DFT results

* WSiC2 (P63mc), Bi substituting for Si, 5.56% Bi: LDA unit-cell parameter a 3.080 Å, c 11.20 Å, average distance from the dopant site to its 4 nearest neighbors 2.250 Å, relative change in volume per atom 1.499 %
* Mg2Zn3O5 (R3m), neutral Mg vacancy (site 2 of 2), 30-atom cell: LDA M_tot per cell 1.999 μ_B, maximum local spin moment 0.408 μ_B
* trigonal MgCdTe2(11-20) (P3m1, #156), film thickness 4.6 Å: r²SCAN surface energy γ 0.27 J/m2
* tetragonal Ti2CrN3(110) (I4/mmm, #139), film thickness 8.4 Å: PBE work function φ 3.40 eV
* rhombohedral Ti5CN4 (R-3m, #166), zirconium-on-titanium substitution (ZrTi) (site 1 of 3), 20% Zr doping: r²SCAN DOS within ~0.4 eV of EF 0.362 states/eV per atom
* monoclinic Hf2TiS6 (C2/m, #12), atomically thin sheet, 1-layer: rev-vdW-DF2 electron affinity (EA) 5.76 eV
* ScYN2 (P4/mmm), (110) surface, 11.7 Å film: vdW-DF-C09 work function φ 3.08 eV
* SnSiGe2 (R3m), (11-20) surface, 8.4 Å film, hydrogen-capped: PBE valence band maximum below the vacuum level 4.58 eV
* trigonal Zn3SSe2(11-20) (P3m1, #156), film thickness 8.0 Å: PET-MAD-S 1.6 (machine-learned potential) surface energy γ 0.45 J/m2
* PdSb2 (Pa-3): WC (remark: doubtful: it includes the strain energy of another functional's geometry) ΔHf -0.36 eV atom⁻¹
* orthorhombic TaNb2CN2 (Immm, #71): PBE DOS within ~0.4 eV of EF 0.435 states/eV per atom
* rhombohedral ScZnAlO4(11-20) (R3m, #160), film thickness 6.5 Å: LDA valence band maximum below the vacuum level 5.61 eV